crystal; system; theory; remark; stable charge across the gap of Ge [e]
interstitial O atom near the interface of a HfO2 layer on Ge(001); 7.2 Å into the Ge from interface 2, the lower (001) face of Ge against HfO2, bonded to 2 Ge at charge 0; HISS; "one site in one model; shallow levels aren't counted"; 0.00